First-principles data

r2SCAN+rVV10 gives H-adsorbed diamond(100) (θ = 7.9 H/nm², clean starting surface: 2×1, symmetric dimers) (1.01 nm² slab cell) (remark: from a provisional projection; r2SCAN+rVV10's magnetism here may be an artefact) a bond-averaged H-C ICOHP for added H atoms with C coordination number 1 of -8.31 eV and an ICOBI bond index of the H–C bonds, averaged over added H with C coordination number 1 of 0.91.

ωB97X-D3(BJ) gives gaseous Pt(CO)2(SMe2) (name: dicarbonyl(dimethyl sulfide)platinum) a Pt–C interatomic distance (central atom to ligand) of 1.907 Å, a distance between the platinum and sulfur atoms of 2.388 Å, a θ(C–Pt–C) of 127 deg, a C-Pt-S bond angle (min.) of 116 deg and a largest C–Pt–S bond angle of 117 deg.

PBEsol predicts that randomly placed interstitial H atoms in Ru (P63/mmc) (3.1 per 100 lattice sites) has a mass per unit volume of 12.6 g/cm^3 and a volumetric strain with respect to the ideal crystal with an equal number of sites (error bar of at least 0.5 percentage points) of 0.5 %.

B2GP-PLYP-D3(BJ)//ωB97X-D3(BJ) predicts that dissociative electron attachment to gas-phase WOCl2 yielding WCl2⁻ + O (remark: not checked against measurements; a ground state's spin is unsure) has a thermochemical onset at 0 K of 5.87 eV.

rev-vdW-DF2//r2SCAN+rVV10 predicts that Mo(C6H6)2/β-Si3N4(0001) with 6.0 F nm⁻² and 6.0 NH nm⁻² (non-dissociative adsorption, θ = 0.67 nm⁻²) (remark: not checked against measurements) has an adsorption energy, negative when adsorption is favourable of -0.43 eV.

optB88-vdW//rev-vdW-DF2 gives a layer of adsorbed CH3O on Si-terminated TiSi(210) (lattice parameters b < c < a) (slab cell with a surface area of 0.97 nm²) (remark: not checked against measurements; the surface itself rearranges; at best metastable in rev-vdW-DF2) an adsorbate formation energy, averaged over all adsorbates at 12.3/nm², with respect to CH4(g), H2O(g) and H2(g) of 0.49 eV.

HSE06 gives an H interstitial near the Al2O3/Al0.25Ga0.75N(0001) interface (z = 3.8 Å into the a-Al2O3 from interface 1, Al0.25Ga0.75N Ga face (0001) against amorphous Al2O3, coordination 1 O (q = +1) and 2 Al (q = -1)) (remark: one site in one model; a metastable level; this method missed its lab check; includes rebonding) a trap energy E_T − E_v in Al0.25Ga0.75N band-edge reference, vertical transition 0 → -1 of 4.22 eV, a reorganisation energy released in charge state -1 after vertical charge transition from 0 of 2.79 eV and a mass-weighted atomic displacement on charge capture or emission, ΔQ (0/-1) of 6.2 amu^½ Å.

HSE06 on r2SCAN geometries gives P63mc ZnO containing 1.2×10²¹ cm⁻³ of F_O substitutional defects (2.78% of O sites) (regularly spaced neutral dopants, constrained to the pristine r2SCAN cell, no SO coupling) (remark: not checked against measurements) a doping-induced valence band edge shift (aligned at the host cores) of -0.025 eV, a valence-band-edge spectral weight after doping of 92 %, a F character at the top of the valence band of 0.1 %, a CBM energy of the doped crystal relative to the pristine CBM, after alignment at the host cores of -0.191 eV, a conduction-band-edge spectral weight after doping of 99 % and a CBM weight on F of 0.7 %.